Computed values

Cu2Si [Fm-3m, No. 225] by vdW-DF3-opt1 => density of states within about 0.2 eV of the Fermi energy 0.364 states/eV per atom, mean Fermi velocity ⟨vF⟩ 10.72 10⁵ m/s
Ga3SeS2 [P-1, No. 2] by r2SCAN+D3(BJ) (remark: doubtful) => average electron effective mass 0.19 m_0
Lu2AlSn3O6 [C2/m, No. 12], constrained to the Lu2ScSn3O6 lattice by r²SCAN (remark: without LO-TO splitting) => highest-frequency Γ mode without LO–TO splitting 555 cm⁻¹
ordered Al0.5In0.5AgO2 [P-3m1, No. 164] by DFT-LDA (remark: doubtful: it includes the strain energy of another functional's geometry) => ΔHf -1.68 eV atom⁻¹
Rb2AuCuSe2 [C2/m, No. 12] by r²SCAN => lowest Γ-point phonon frequency excluding acoustic modes (imaginary reported as negative) 25.76 cm⁻¹, mean clamped-ion dielectric constant 4.435, direction-averaged n(0) 2.106
Heusler ZrPd2Al [Fm-3m] by GGA-PBEsol => lowest Γ-point phonon frequency excluding acoustic modes (imaginary reported as negative) 69.98 cm⁻¹
CrMoIr8 [P4/m, No. 83] by PET-OMat-S (machine-learned potential) => ΔHf -0.16 eV atom⁻¹
CsMgSbBr6 [P312, No. 149] by r2SCAN+D3(BJ) => ε(0) 8.9